First-principles data

At the optB88-vdW level, a neutral Ir-on-B antisite defect (IrB) in IrCuB (Fdd2, no. 43) (24-atom host supercell, chemical potentials taken from the elemental phases) (remark: doubtful: it includes the strain energy of another functional's geometry) shows an E_form of 4.7 eV.

According to HSE, a neutral missing Ni atom (VNi) in Y₂RuNi (Fm3̄m, no. 225) (32-atom host supercell, chemical potentials taken from the elemental phases) (remark: doubtful: it includes the strain energy of another functional's geometry) has an E_form of 0.8 eV.

According to r2SCAN+SOC, a neutral In-on-Sr antisite defect (InSr) in SrPt₂ZnIn (I4̄m2, no. 119) (25-atom host supercell, chemical potentials taken from the elemental phases) (remark: doubtful: it includes the strain energy of another functional's geometry) has an E_form of 2.1 eV.

At the optB88-vdW level, a neutral Pd-on-Ge antisite defect (PdGe) in La₃PdSn₃Ge₂ (P31m, no. 157) (27-atom host supercell, chemical potentials taken from the elemental phases) (remark: doubtful: it includes the strain energy of another functional's geometry) shows an E_form of -0.8 eV.

At the GGA-PBEsol level, a neutral missing Ir atom (VIr) (site 1 of 3) in FeIr₇ (Fm3̄m, no. 225) (32-atom cell, Ir-rich growth conditions) shows an E_form of 2.4 eV.

According to PET-OMat-S (machine-learned potential), a neutral missing N atom (VN) in antiperovskite La₃InN (40-atom host supercell, chemical potentials taken from the elemental phases) has an E_form of 3.8 eV.

At the GGA-PBEsol level, the neutral As self-interstitial (Asᵢ) in Al₂AsBi (I4̄2d, no. 122) (32-atom host supercell, chemical potentials taken from the elemental phases) shows an E_form of 2.2 eV.

According to MS-PBEl, neutral B in an interstitial position (Bᵢ) in Hf₃ZrIn₃ (P6₃/m, no. 176) (28-atom host supercell, chemical potentials taken from the elemental phases) (remark: doubtful: it includes the strain energy of another functional's geometry) has an E_form of -1.2 eV.

At the HSE level, the neutral Sc self-interstitial (Scᵢ) in Sc₃InO₂ (Pmmn, no. 59) (24-atom host supercell, chemical potentials taken from the elemental phases) (remark: doubtful: it includes the strain energy of another functional's geometry) shows an E_form of 4.7 eV.

At the SCAN+rVV10 level, a neutral missing Zr atom (VZr) in HfZrMoRh (F4̄3m, no. 216) (32-atom host supercell, chemical potentials taken from the elemental phases) (remark: doubtful: it includes the strain energy of another functional's geometry) shows an E_form of 5.4 eV.

At the HSE level, the neutral N self-interstitial (Nᵢ) in GaAl₄B₃N₈ (Cm, no. 8) (48-atom host supercell, chemical potentials taken from the elemental phases) (remark: doubtful: the cell isn't fully relaxed) shows an E_form of 2.2 eV.

According to r2SCAN+D3(BJ)-ATM+SOC, a neutral Ga vacancy (next to 1 As and 3 Sb) in InGa4AsSb4 (Cm) (30-atom cell, from the pure elements) (remark: doubtful: it includes the strain energy of another functional's geometry) has an E_form of 2.6 eV.

At the r2SCAN+SOC level, a neutral Ag-on-Bi antisite defect (AgBi) in Sr₂Ag₂PBi (P3m1, no. 156) (24-atom host supercell, chemical potentials taken from the elemental phases) (remark: doubtful: it includes the strain energy of another functional's geometry) shows an E_form of 1.7 eV.

According to r2SCAN+SOC, a neutral Sr-on-Ga antisite defect (SrGa) in SrPt₃Ga₂ (P6/mmm, no. 191) (36-atom host supercell, chemical potentials taken from the elemental phases) has an E_form of 2.9 eV.

According to r2SCAN+SOC, the neutral N self-interstitial (Nᵢ) in Y₃N₂ (R3̄m, no. 166) (35-atom cell, N-rich growth conditions) has an E_form of -3.4 eV.

At the LDA level, a neutral missing Sn atom (VSn) (site 1 of 2) in Pb₃Sn₂HgTe₆ (Pm, no. 6) (24-atom host supercell, chemical potentials taken from the elemental phases) shows an E_form of 1.0 eV.

At the HSE level, a neutral missing Cu atom (VCu) (site 1 of 2) in Pd₂Cu₃ (C2/m, no. 12) (30-atom cell, Cu-rich growth conditions) (remark: doubtful: it includes the strain energy of another functional's geometry) shows an E_form of 1.2 eV.

At the rVV10 level, a neutral missing O atom (VO) (site 2 of 5) in CdSn₇O₈ (Pmm2, no. 25) (32-atom host supercell, chemical potentials taken from the elemental phases) shows an E_form of 2.7 eV.

At the PET-OMAD-S (machine-learned potential) level, a neutral Ga-on-In antisite defect (GaIn) in Au₂InGa₂ (P6₃/mmc, no. 194) (30-atom host supercell, chemical potentials taken from the elemental phases) shows an E_form of 0.1 eV.

At the r²SCAN level, a neutral Mo vacancy (site 2 of 3) in WMo3N2 (P-4m2) (24-atom cell, from the pure elements) shows an E_form of 1.3 eV.

At the HSE level, a neutral Sn vacancy in Ca2ZnSn (P4/mmm) (32-atom cell, from the pure elements) (remark: doubtful: it includes the strain energy of another functional's geometry) shows an E_form of 1.6 eV.

According to r²SCAN, a neutral Al-on-Ag antisite defect (AlAg) (site 3 of 3) in Ag₅Al (P4/mmm, no. 123) (24-atom cell, Ag-rich growth conditions) has an E_form of -0.1 eV.

At the r2SCAN+D3(BJ) level, a neutral missing O atom (VO) (site 2 of 3) in KH₃Cu₂P₂O₈F₂ (C2/m, no. 12) (36-atom host supercell, chemical potentials taken from the elemental phases) shows an E_form of 4.3 eV.

At the PET-OMat-S (machine-learned potential) level, a neutral Si-on-Sc antisite defect (SiSc) in Sc₂Pt₄AlSi₃ (P4̄m2, no. 115) (40-atom host supercell, chemical potentials taken from the elemental phases) shows an E_form of 3.7 eV.